DFT results

Formula & Space group & Theory & Remark & θD from elastic constants [K] \\
\hline
ScAuO2 (scandium gold oxide) & R-3m, rhombohedral & vdW-DF2 & - & 326.8 \\
BaNi2Si (barium nickel silicide) & Pmmn, orthorhombic & HSE06 hybrid DFT & - & 237.6 \\
Hf2CN4 & P-3m1, trigonal & DFT (PBEsol) & - & 290.9 \\
LaBiO2I2 & P4mm, tetragonal & DFT (PBEsol) & - & 178.3 \\
Pt-Al-Sn compound PtAlSn & F-43m, cubic & DFT (PBEsol) & - & 240.3 \\
Ir-Al compound IrAl2 & Immm, orthorhombic & HSE06 hybrid DFT & - & 505.1 \\
HfNbC (hafnium niobium carbide) & R3m, rhombohedral & DFT (PBEsol) & - & 299.5 \\
Ca-Ir-Rh compound CaIrRh & Imma, orthorhombic & HSE06 hybrid DFT & - & 331.9 \\
V-Pt-Ni compound VPt2Ni2 & C2/m, monoclinic & DFT (PBEsol) & - & 376.9 \\
GeSnO4 & Cmmm, orthorhombic & DFT (PBEsol) & - & 601.9 \\
Sn2Pb2CGe3 & Pmm2, orthorhombic & r2SCAN meta-GGA & - & 226.7 \\
aluminium monoxycarbide (Al2CO) & R-3m, rhombohedral & DFT (PBEsol) & - & 940.5 \\
CdBePH & P3m1, trigonal & DFT (PBEsol) & - & 310.9 \\
MgHgSi2Sb4 & I-4, tetragonal & r2SCAN meta-GGA & - & 229.4 \\
BeZnS2 (beryllium zinc sulfide) & Pmn2_1, orthorhombic & PET-MAD-S 1.6 (machine-learned potential) & - & 485.1 \\
Ti-Pt compound Ti5Pt & Cmmm, orthorhombic & r2SCAN meta-GGA & - & 318.2 \\
RbLiZnO2 (rubidium lithium zinc oxide) & P3m1, trigonal & DFT (PBEsol) & - & 418.5 \\
CsNaLi2Te2 & P4mm & DFT (PBEsol) & - & 141.8 \\
ZrSiN2O & Cc & DFT (PBEsol) & - & 493.1 \\
NaGaS2 (sodium gallium sulfide) & P-3m1, trigonal & WC & - & 375.4 \\
HfIrAu2 & P4/mmm & DFT (PBEsol) & - & 241.8 \\
NaSrP (sodium strontium phosphide) & P-62m, hexagonal & DFT (PBEsol) & - & 350.5 \\
Ag2SbS3 & Imm2 & HSE06 hybrid DFT & doubtful: it relaxed to a cell whose proportions differ from the given one's by over 8% & 201.1 \\
Sr2Sb2O5 & C2/m, monoclinic & N12 & - & 241.8 \\
La2PtTe & R-3m & DFT (PBEsol) & - & 190.3 \\
Ti-W-In compound Ti2WIn & P4/mmm, tetragonal & HSE03+SOC & - & 355.3 \\
KAlS2 (potassium aluminum sulfide) & I-4m2, tetragonal & DFT (PBEsol) & - & 368.2 \\
TlHgInCl6 (thallium mercury indium chloride) & P312, trigonal & DFT (PBEsol) & - & 121.3 \\
Li2CaI4 (lithium calcium iodide) & C2/m, monoclinic & LC-ωPBE & - & 130.7 \\
Ga3BN2P2 & P-4m2 & HSE06 hybrid DFT & - & 635.9 \\
Cs2Sn2O3 (cesium tin oxide) & R-3m, rhombohedral & DFT (PBEsol) & - & 210.6 \\
CdHgZn2Se4 (cadmium mercury zinc selenide) & Cm, monoclinic & Stillinger-Weber (force field) & - & 231.2 \\